Computed values

In6As10O23 in Cm, no. 8 was studied in r²SCAN+rVV10, where its formation energy equals -1.5 eV/atom.
ZrC2N4 in Pbcn, no. 60 was studied in r²SCAN+rVV10, where its formation energy equals -0.6 eV/atom.